Within PET-MAD-S 1.6 (machine-learned potential), Cd$_{3}$SeTe$_{2}$ (space group Imm2) (external pressure of 4 GPa) is found to have a volume per atom of 30.4 Å³/atom. Ba$_{3}$WS$_{6}$ (space group Fm$\bar{3}$m) was studied in DFT-PBE, where its volume per atom equals 29.3 Å³/atom.